First-principles data

| Formula | Space group | Case | Functional | Average DOS within approximately ±0.4 eV of the Fermi level [states/eV per atom] |
|---|---|---|---|---|
| Al2AuAg7Sb | Cm, No. 8 | - | HSE12s | 0.251 |
| IrGe4 | P3121, No. 152 | Sn_Ir, 1 in 6 | LDA | 0.302 |